OH-terminated α-quartz SiO₂(0001) with 9.7 OH nm⁻² as geminal silanols, C atom (in C12H33N4Zr; bonded to 2 H, N and C; C-N 1.48 Å, C-C 1.51 Å) of reacted Zr(NEtMe)4 (turned into C12H33N4Zr (with H from the slab, on O)), θ = 0.70 nm⁻²; r2SCAN on r2SCAN+rVV10 geometries (remark: other products may be lower); atoms-in-molecules (AIM) charge on C in the ground state: 0.36 e; q_Bader(C) with the core hole (hole charge included): -0.77 e; ΔN_Bader of the adsorbate (core-hole state minus ground state, overestimates charge transfer): 0.06